Simulation summary

reaction Ru(dmbd)(CO)3(g) + 15/2 O2(g) → Ru(s) + 9 CO2(g) + 5 H2(g), dmbd: 2,3-dimethylbutadiene
functional: r2SCAN+rVV10//rev-vdW-DF2
remark: this method missed its lab check, putting depositions too far uphill
electronic reaction energy: -28.99 eV
reaction free energy with each gas at 1 bar (200 °C): -32.47 eV
reaction free energy with each gas at 1 bar (300 °C): -33.05 eV
reaction free energy with each gas at 1 bar (400 °C): -33.64 eV

reaction MoHCp(CO)3(g) + 10/3 O3(g) → Mo(s) + 5 CO2(g) + 3 CO(g) + 3 H2(g)
functional: RPBE//rev-vdW-DF2
remark: this method missed its lab check, putting depositions too far uphill
electronic reaction energy: -22.48 eV
reaction free energy with each gas at 1 bar (200 °C): -27.10 eV
reaction free energy with each gas at 1 bar (300 °C): -27.98 eV
reaction free energy with each gas at 1 bar (400 °C): -28.85 eV

the reaction Rh(acac)3(g) + 9 HCOOH(g) → Rh(s) + 24 CO(g) + 39/2 H2(g), acac: acetylacetonate
functional: rev-vdW-DF2
remark: this method missed its lab check, putting depositions too far uphill
electronic reaction energy: 31.61 eV
reaction free energy with each gas at 1 bar (200 °C): 3.84 eV
reaction free energy with each gas at 1 bar (300 °C): -0.84 eV
reaction free energy with each gas at 1 bar (400 °C): -5.54 eV